{"compound": "CaTaO2N (calcium tantalum oxynitride)", "space_group": "#140", "method": "r²SCAN", "DOS effective mass md* of the conduction band [mₑ]": 2.0, "conduction band effective density of states Nc at 300 K [cm⁻³]": 7.1e+19, "ΔE to next CB [eV]": 0.33, "hole effective mass mh* [mₑ]": 0.42, "density of states effective mass of holes [mₑ]": 1.2, "effective density of states in the valence band at 300 K [cm⁻³]": 3.5e+19}
{"compound": "V3RhN", "space_group": "#221", "method": "r²SCAN", "Vzz(N) [×10²¹ V/m²]": -0.03}
{"compound": "RhPd2Pt", "space_group": "#194", "method": "r²SCAN", "magnitude of the Rh spin magnetic moment with spin-orbit coupling [μ_B]": 1.03, "magnitude of the Pd spin magnetic moment with spin-orbit coupling [μ_B]": 0.39}
{"compound": "C9H9BrCuN5", "space_group": "P-1", "method": "r2SCAN+rVV10", "G-modulus [GPa]": 8.9, "Young modulus [GPa]": 23.2, "negative ratio of transverse to axial strain": 0.31, "ρ [g/cm3]": 2.10, "bulk modulus (K) [GPa]": 13.5, "universal anisotropy factor AU": 12}